DFT results

When W substituting for Si at the coincidence interface of Si-terminated CoSi2(111) with Ru(0001) (one solute atom per 0.86 nm², matched at 7:13 surface cells, rotated by 5.2°, Ru strained by 2% and 2%) is calculated with r²SCAN (remark: not checked against measurements; an idealized interface, with no sites tried inside the Ru; the conductor would break within itself first), the surface segregation energy of the solute from a substitutional site in bulk CoSi2 to the Ru fracture surface, negative when segregation is favorable is 2.59 eV.

We ran r2SCAN+rVV10 on Ti substitution for Si at the Si-terminated CoSi2(111) ∥ bilayer graphene CSL interface (one solute atom per 1.10 nm², matched at 3:7 surface cells, rotated by 10.9°, graphene strained by 0.1% and 0.1%) (remark: not checked against measurements; an idealized interface, with no sites tried inside the graphene) and found that its E_seg^FS, substitutional solute from bulk CoSi2 to the CoSi2 fracture surface (negative = bound) is -0.20 eV.

We ran r²SCAN on copper substituted for silicon at the coincidence interface between silicon-terminated CoSi2(111) and titanium (0001) (one solute per 0.86 nm² of interface, lattice-matched at 7:12 surface cells with a 10.9° twist, mismatch strain of -2.2% and -2.2% taken up by Ti) (remark: not checked against measurements; an idealized interface, with no sites tried inside the Ti; the partner has distorted; the host has moments that may be an artifact; the interface was relaxed in a higher electronic state; the conductor would break within itself first) and found that its surface segregation energy of the solute from a substitutional site in bulk CoSi2 to the Ti fracture surface, negative when segregation is favorable is 0.07 eV.

When Ni substituting for Co at the coincidence interface of Si-terminated CoSi2(111) with β-Si3N4(0001) (one impurity atom per 0.49 nm², near-coincidence match of 4:1 surface cells, in-plane rotation 0°, misfit accommodated by straining Si3N4 -1.2% and -1.2%) is calculated with r²SCAN (remark: not checked against measurements; an idealized interface, with no sites tried inside the Si3N4; depends on the coverage, as the cell is narrow; the fracture surfaces are metastable), the E_seg^FS, substitutional solute from bulk CoSi2 to the CoSi2 fracture surface (negative = bound) is -0.18 eV.